According to rVV10, C<sub>26</sub>H<sub>12</sub>Br<sub>4</sub>FeO<sub>2</sub>S<sub>12</sub> (space group C2/c) (+2% biaxial strain in the (001) plane) has an electronic density of states near the Fermi level (within about 0.4 eV) of 0.104 states/eV per atom, a spin polarization near the Fermi level of -43.94 %, a maximum local spin moment of 3.648 μB, a strain energy per atom of 0.203 meV per atom and a half-trace of the in-plane stress tensor (compression negative) of 0.263 GPa.

At the PBEsol level, ZrIr2SiGe (space group I4mm) (-4.5% uniaxial strain along [001], other dimensions held) shows an electronic density of states near the Fermi level (within about 0.4 eV) of 0.348 states/eV per atom, a strain energy per atom of 41.24 meV per atom and a tension-positive uniaxial stress of -19.27 GPa.

At the PBEsol level, Sr3MnN3 (space group P63/m) (+0.5% biaxial strain in the (0001) plane) shows an electronic density of states near the Fermi level (within about 0.4 eV) of 0.464 states/eV per atom, a maximum local spin moment of 0.988 μB, a strain energy per atom of 0.284 meV per atom and a half-trace of the in-plane stress tensor (compression negative) of 0.461 GPa.

At the HSE06 level, Al<sub>6</sub>Ni<sub>5</sub> (space group Immm) (+2% biaxial strain in the (001) plane) shows an electronic density of states near the Fermi level (within about 0.4 eV) of 0.292 states/eV per atom.

According to r²SCAN, Al<sub>2</sub>Pt<sub>6</sub>Ni<sub>3</sub>Ir (space group P3m1) has an electronic density of states near the Fermi level (within about 0.4 eV) of 1.091 states/eV per atom.

According to rMS-RPBEl, Ru3Ag2Co7 (space group P3m1) has an electronic density of states near the Fermi level (within about 0.4 eV) of 0.885 states/eV per atom, a spin polarization near the Fermi level of -32.99 % and a maximum local spin moment of 1.860 μB.

At the r²SCAN level, Sc4Bi3Se (space group Cmmm) (P2/m order) shows an electronic density of states near the Fermi level (within about 0.4 eV) of 0.397 states/eV per atom and a configurational energy (Cmmm ordering taken as zero) of 0.000 meV per atom.

As measured, Li (bcc, Im-3m) has a Young's modulus of 11.5 GPa. As measured, Li (β (bcc, A2), Im-3m) has a shear modulus of 4.2 GPa. According to PBEsol, Li (space group I4/mmm) has an electronic density of states near the Fermi level (within about 0.4 eV) of 0.482 states/eV per atom, a Hill-averaged shear modulus G<sub>H</sub> of 5.27 GPa, a VRH Young's modulus of 14.05 GPa, a C<sub>11</sub> of 23.76 GPa, a C<sub>12</sub> of 4.85 GPa and a C<sub>13</sub> of 13.61 GPa.

According to r²SCAN, Ta3W13 (space group Amm2) (-1% uniaxial strain along [010]) has an electronic density of states near the Fermi level (within about 0.4 eV) of 0.361 states/eV per atom, a strain energy per atom of 1.728 meV per atom and a tension-positive uniaxial stress of -3.365 GPa.

At the r²SCAN level, CoPdZrSi2 (space group C2) shows an electronic density of states near the Fermi level (within about 0.4 eV) of 0.575 states/eV per atom and a configurational energy (I-4m2 ordering taken as zero) of -30.05 meV per atom.

According to MS0, LaRuIrAsP (space group C2221) has an electronic density of states near the Fermi level (within about 0.4 eV) of 0.453 states/eV per atom.

According to LDA, Bi<sub>3</sub>LiO<sub>8</sub> (space group C2/m) has an electronic density of states near the Fermi level (within about 0.4 eV) of 0.148 states/eV per atom.